trigonal Be8NbW3 (space group P3m1) by r²SCAN → mean Bader basin volume (Nb) 14.2 Å³, mean Bader basin volume (W) 21.9 Å³, mean Bader basin volume (Be) 6.0 Å³
tetragonal Sn3Te (space group P4/mmm) by r2SCAN+rVV10 → mean Bader basin volume (Sn) 27.8 Å³, mean Bader basin volume (Te) 34.5 Å³